Calculated properties

Nb3Sb in Pm-3n / r2SCAN / E_form -0.36 eV/atom
AgCuInGaSe4 in I-4, No. 82, biaxially strained by +3% in the (100) plane, cell otherwise fixed / r²SCAN0 / theoretical lowest direct band-gap energy E_dir 1.781 eV
FeInF6 in R-3m, No. 166 / r2SCAN (remark: not the ground state) / highest spin moment of any atom 4.128 μB
InGa2Se4 in P-42m, No. 111, ε_biax = -1.2% in the (100) plane / HSE06 / theoretical Eg 0.00 eV
WRh2Co in Ama2, No. 40 / HSE06 / electronic DOS in a window of about ±0.2 eV centered on the Fermi energy 0.403 states/eV per atom / spin polarization near EF 30.90 % / highest spin moment of any atom 2.022 μB
Na2LiWO3H3 in R3, No. 146 / PBEsol / cell volume per atom 12.3 Å³ per atom
HfZrCu2Ga2 in P-6m2, +0.5% uniaxial strain along [0001] / HSE06 / electronic DOS in a window of about ±0.4 eV centered on the Fermi energy 0.511 states/eV per atom / strain energy per atom -0.002 meV atom⁻¹ / tension-positive uniaxial stress 0.526 GPa
Rb3KZn2Pb2 in Pm, No. 6, biaxially strained by -2.25% in the (001) plane, cell otherwise fixed / WC (remark: doubtful: the gap is so narrow that the bands may be inverted) / electron band mass 0.14 m_0
CmPt2 in Fd-3m, No. 227, 6 GPa / r2SCAN / cell volume per atom 18.5 Å³ per atom
GaIn4AsSb4 in R3m, No. 160 / PBEsol / electronic DOS in a window of about ±0.2 eV centered on the Fermi energy 0.080 states/eV per atom
BaCoSeSO8 in Cm, No. 8, ↑↑ spin arrangement / LDA / highest spin moment of any atom 2.497 μB
Ir2RhCu21 in P2/m / HSE06 / electronic DOS in a window of about ±0.4 eV centered on the Fermi energy 0.334 states/eV per atom
TeSe in P1, No. 1 / r2SCAN (remark: doubtful: it relaxed to a cell whose proportions differ from the given one's by over 8%) / G_VRH 9.68 GPa / VRH Young's modulus 24.09 GPa / Hill-averaged Poisson ratio 0.244 / aggregate compressional wave velocity VP 2.313 km s⁻¹ / transverse acoustic velocity vT in polycrystalline form 1.347 km s⁻¹
WAu4 in I4/m, -1% uniaxial strain along [100] / LDA (remark: doubtful: the average over energy may be far from the value at the Fermi level itself, and can even change the other way) / electronic DOS in a window of about ±0.2 eV centered on the Fermi energy 0.975 states/eV per atom
ordered Ta0.125Nb0.875 in Immm, No. 71 / PET-MAD-S 1.6 (machine-learned potential) / E_form 0.00 eV/atom
B4PAsSb2 in Amm2, No. 38 / HSE06 (remark: doubtful: it includes the strain energy of another functional's geometry) / E_form 0.11 eV/atom